Computed values

When the HfMoO₄ (1 1 0) surface (space group I4₁/amd, No. 141) (d_slab = 3.5 Å) is calculated with HISS, the calculated band gap is 3.2 eV.

We ran CAM-B3LYP on AsBiMg₂Rb₂ (space group Imma, No. 74) and found that its calculated band gap is 3.6 eV.

When the Cu₂FePt (1 0 0) surface (space group I4̄m2, No. 119) (d_slab = 7.4 Å) is calculated with HSE06, the calculated band gap is 0.0 eV.

When CaPtSi (space group Pnma, No. 62) is calculated with rev-vdW-DF2, the calculated band gap is 0.0 eV.

We ran PBEsol on the (110) surface of RhPdZnAl (space group P4mm) (8.5 Å film) and found that its calculated band gap is 0.0 eV.

We ran r2SCAN+rVV10 on the scandium nickel borocarbide (1 0 0) surface (space group I4/mmm, No. 139) (d_slab = 6.7 Å) and found that its calculated band gap is 0.0 eV. In the lab, bulk ScNi2B2C (I4/mmm) shows a band gap of 0 eV (a metal, no gap).

We ran PBEsol on CsCl-type RuV and found that its calculated band gap is 0.0 eV. In the lab, it shows a band gap of 0 eV (CsCl type, a metal, no gap).

When the MgP₂Zn₂ (112̄0) surface (space group P3̄m1, No. 164) (d_slab = 7.8 Å) is calculated with HISS, the calculated band gap is 1.9 eV.